Computed values

Q: What does DFT (PBEsol) give for SrCaZn2Cl8 in I-4, #82?
A: The static dielectric constant κ is 9.4.